Computed values

gas-phase reaction Cu(acac)2 → Cu(acac)(CH3) + CH3C(O)CHCO, acac: acetylacetonate / r2SCAN-D4//PBE0-D3(BJ) (remark: not checked against measurements) / ΔH_298K of reaction: 259.1 kJ mol⁻¹
gas-phase reaction cyclo[C(CHCH3)CHCHCHCH] → cyclo[C(CCH2)CHCHCHCH] + H2 / RPBE//PBE0-D3(BJ) (remark: not checked against measurements) / ΔH_298K of reaction: 144.9 kJ mol⁻¹
the gas-phase protolysis SiH2Cl2 + CH3OH → SiH2ClOCH3 + HCl / PW6B95-D3(BJ)//ωB97X-D3(BJ) / 298 K reaction enthalpy: -13.6 kJ mol⁻¹
gas-phase reaction Ge(OiPr)2 → Ge(OH)(OiPr) + propene / PBE0-D3(BJ) (remark: not checked against measurements) / ΔH_298K for the reaction: 68.0 kJ mol⁻¹ / ΔrS(298 K, 1 bar): 176 J/(mol K)
gas-phase reaction Al(CH3CH(CH3)O)(CH3)2 → Al(CH3)3 + CH3CHO / optB88-vdW//PBE0-D3(BJ) (remark: not checked against measurements) / ΔH_298K of reaction: 172.1 kJ mol⁻¹
gas-phase reaction ZnF2 + NH3 → ZnF(NH2) + HF / ωB97M-V//PBE0-D3(BJ) in PySCF (remark: not checked against measurements) / ΔH_298K for the reaction: 39.5 kJ mol⁻¹
gas-phase formation of SiH3I and BH2I from SiH2I2 and BH3 via ligand exchange / r2SCAN-D4//ωB97X-D3(BJ) (remark: not checked against measurements) / 298 K reaction enthalpy: -1.3 kJ mol⁻¹
gas-phase reaction RuOF → RuF + O / r2SCAN-D4//PBE0-D3(BJ) (remark: not checked against measurements; a ground state's spin is unsure; spin-orbit coupling is treated only roughly) / ΔH_298K of reaction: 536.5 kJ mol⁻¹